First-principles data

[r2SCAN solubility by mass action in a pair-diffusion simulation] annealed Si (top layer: 60 nm, P 2.6×10²⁰/cm³, substrate: B 1×10¹⁷/cm³, anneal: 1150 °C, 0.08 s): active dopant concentration at the surface = 21.6 10¹⁹ cm⁻³